Calculations on EuAlH5 [P212121] with HSE06 hybrid DFT yield a computed electronic band gap of 2.23 eV.